Calculations on Cs2AgInBrCl5 (I4mm, tetragonal) with WC (remark: doubtful: it includes the strain energy of another functional's geometry) yield a mixing energy relative to Cs2AgInCl6 and Cs2AgInBr6 in the Fm-3m structure of 4.070 meV per atom.